Simulation summary

- monoclinic F2FrTl [C2/m, #12]: r2SCAN density 7.29 g/cm³
- Cu2GeSe3 [Cmc21]: r2SCAN elastic constant (C44) 21.0 GPa, elastic constant (C55) 25.3 GPa, elastic constant (C66) 29.1 GPa
- trigonal Cl6NiRhTl [P312, #149]: r2SCAN+U+rVV10 electron density of states mass 3.5 m_e, effective density of conduction states at 300 K 1.6e+20 per cm³, distance to the next conduction band of its spin 0.00 eV, hole mass 4.1 m_e, hole density of states mass 9.1 m_e, effective density of valence states at 300 K 6.9e+20 per cm³
- tetragonal AlAu3Ga4Sr2 [P-4m2, #115]: r2SCAN field gradient Vzz (Sr) 2.94 ×10²¹ V/m², field gradient's asymmetry (Sr) 0.12, quadrupole coupling size (Sr) 21.7 MHz, highest NQR line (Sr) 3.61 MHz, field gradient Vzz (Al) -1.72 ×10²¹ V/m², field gradient's asymmetry (Al) 0.00
- monoclinic AlNaNpO5 [C2/c, #15]: r2SCAN+U mean Bader basin volume (Na) 9.2 Å³, mean Bader basin volume (Al) 3.6 Å³, mean Bader basin volume (Np) 13.9 Å³, mean Bader basin volume (O) 16.9 Å³
- orthorhombic CuIP4Se3 [Cmce, #64]: r2SCAN+rVV10 calculated band gap 1.1 eV
- tetragonal Mo7Nb [P4/mmm, #123]: r2SCAN states at the Fermi level per eV per atom of its element (Nb 4d) 0.31, states at the Fermi level per eV per atom of its element (Mo 4d) 0.38
- Cs2KSb2 [C2/c]: HSE06 sizes of the largest moments within atomic spheres (Sb) 0.15 μB
- trigonal AgF9Li2Rb3 [P-3m1, #164]: r2SCAN magnetic moment 0.1 μB per atom
- tetragonal CuLa2O10Ti3 [I-4m2, #119]: r2SCAN+U Neel temperature 13 K, mean field temperature 31 K, Curie Weiss temperature -31 K, magnon bandwidth 16 meV, fastest magnon speed 6.7 km/s
- LuMnO3 [Pnma]: r2SCAN+U elastic constant (C11) 265 GPa, elastic constant (C12) 167 GPa, elastic constant (C13) 108 GPa, elastic constant (C22) 283 GPa, elastic constant (C23) 128 GPa, elastic constant (C33) 290 GPa
- cubic GaMnNiTi [F-43m, #216]: r2SCAN permittivity at 633 nm (ε1) 1.7, permittivity at 633 nm (ε2) 24
- Ba2CuIrO6 [I4/m]: r2SCAN sizes of spin moments (with spin-orbit coupling, Cu) 0.62 μB, sizes of spin moments (with spin-orbit coupling, Ir) 1.02 μB, sizes of spin moments (with spin-orbit coupling, O) 0.18 μB
- monoclinic AgAl8Pd2 [C2/m, #12]: r2SCAN states at the Fermi level per eV per atom of its element (Pd 4d) 0.096, states at the Fermi level per eV per atom of its element (Ag 4d) 0.061, states at the Fermi level per eV per atom of its element (Al 3p) 0.16
- hexagonal Fe3Nb2Ru [P6_3/mmc, #194]: r2SCAN colour CIELAB (L*) 82, colour CIELAB (a*) 1, colour CIELAB (b*) 3, colour CIELAB (C*) 3
- triclinic CrO5SiZn [P-1, #2]: r2SCAN+U volume 11 Å³ per atom
- YPd9Sn2 [P4/mmm]: r2SCAN resistivity times mean free path along worst axis 46.3 ×10⁻¹⁶ Ω m²
- triclinic magnesium cobalt pyrophosphate [P-1, #2]: r2SCAN+U elastic constant (C11) 148 GPa, elastic constant (C12) 94.2 GPa, elastic constant (C13) 80.8 GPa, elastic constant (C22) 264 GPa, elastic constant (C23) 69.0 GPa, elastic constant (C33) 195 GPa
- monoclinic Ga6Sc5Ti [C2/m, #12]: r2SCAN states at the Fermi level 0.47 per eV per atom
- Ba2Ga2SiO7 [P21]: r2SCAN shifted to the HSE06 gap refractive index at long wavelengths 1.73, electronic permittivity 2.98, refractive index at 589 nm 1.75, birefringence at long wavelengths 0.018, birefringence at 589 nm 0.019, Abbe number 52
- orthorhombic B4LuNi [Pbam, #55]: r2SCAN reflectance (450 nm) 38 %, reflectance (550 nm) 38 %, reflectance (633 nm) 42 %, reflectance (650 nm) 42 %
- tetragonal Ag2AlSc3 [P4/mmm, #123]: r2SCAN bulk modulus 86 GPa
- trigonal Cl6KNp [P-31c, #163]: r2SCAN+rVV10 electron density of states mass 12 m_e, effective density of conduction states at 300 K 1.1e+21 per cm³, distance to the next conduction band of its spin 0.00 eV, hole mass 34 m_e, hole density of states mass 16 m_e, effective density of valence states at 300 K 1.6e+21 per cm³
- tetragonal HfIr4MgZn2 [P4/mmm, #123]: r2SCAN mean Bader basin volume (Mg) 4.7 Å³, mean Bader basin volume (Hf) 11.1 Å³, mean Bader basin volume (Ir) 20.3 Å³, mean Bader basin volume (Zn) 10.4 Å³